Computed values

At the harmonic transition-state theory on r2SCAN+rVV10//rev-vdW-DF2 level, the reaction Rh(EtCp)* + O* → Rh* + cyclo[C(CH2CH3)(O)CHCHCHCH]* on Rh(211) (remark: the same calculation in rev-vdW-DF2 missed its lab check on barriers; an adsorbate's ring lies on the surface, and has nearly left its metal; the saddle is only one stage's, and another may be higher; DFT didn't follow the whole path; the slab's lower magnetic state isn't used) shows a log10 of the site-normalized forward rate constant in s⁻¹ at unit coverages, 200 °C of -10.6, a log10 of the site-normalized forward rate constant in s⁻¹ at unit coverages, 300 °C of -6.6 and a log10 of the site-normalized forward rate constant in s⁻¹ at unit coverages, 400 °C of -3.8.
At the harmonic transition-state theory on optB88-vdW//rev-vdW-DF2 level, the reaction Ru(Me-amd)2(CO)2* → Ru(Me-amd)2(CO)* + CO* on Ru(0001) precovered with 1.3 Me-amd per nm² (1.59 nm² cell, Me-amd: N,N'-dimethylacetamidinate) (remark: the same calculation in rev-vdW-DF2 missed its lab check on clean surfaces' barriers; the search may have missed a lower arrangement of the layer; may be too fast, as any rise to the separated fragments isn't counted) shows a decadic logarithm of the forward rate coefficient in s⁻¹ at 200 °C of 11.1, a decadic logarithm of the forward rate coefficient in s⁻¹ at 300 °C of 11.6, a decadic logarithm of the forward rate coefficient in s⁻¹ at 400 °C of 11.8 and a log₁₀ of the reaction probability per gas-surface collision at 300 °C, without blocking by the layer of 0.0.